First-principles data

| Formula | System | Functional | Share of κ<sub>lat</sub> due to interband phonon tunnelling at 600 K (r2SCAN, Boltzmann equation, mass substitution on one element) [%] | r2SCAN BTE 4ph share of heat-carrying phonon scattering at T = 600 K with mass substitution on one element [%] | Phonon mean free path at 50% cumulative lattice thermal conductivity at 600 K (BTE, r2SCAN, one element's mass changed) [nm] | BTE-calculated LTC along the a axis at 600 K using r2SCAN with one element assigned a different mass [W/(m·K)] | κ<sub>l</sub>,b (600 K, BTE, r2SCAN, mass substitution on one element) [W/(m·K)] | Lattice thermal conductivity along the c axis at 600 K (BTE, r2SCAN, one element's mass modified) [W/(m·K)] |
|---|---|---|---|---|---|---|---|---|
| grossite monocalcium dialuminate | temperature: 600, mass of: Ca, mass: 10.0 | Boltzmann equation in r2SCAN, with Ca's mass set to 10 | 18.51 | 13.4 | 11.7 | 5.73 | 5.17 | 7.94 |